DFT results

## K2NiF4-type Ca2GeO4 (I4/mmm), (110) surface, ending in half a plane of O over Ca2GeO2, from the bulk band edges
DFT-r2SCAN results
electron affinity χ: 2.5 eV